First-principles data

We ran r2SCAN+rVV10 on a surface Ta atom (bonded to 10 Ta, and to Cl of the adsorbate; 0.1 Å above the adsorbate-free surface's top heavy atom; one of 6 alike) beside reacted SiCl4 (split into ClSi (on Ta) and 3 × Cl (on Ta)) on uncovered (110) face of tantalum (adsorbed at an areal density of 0.81/nm²) (remark: other products may be lower) and found that its smallest bonded Ta–Ta distance is 2.74 Å, its maximum Ta–Ta bond length is 3.44 Å and its surface–adsorbate Ta–Cl bond length is 2.54 Å.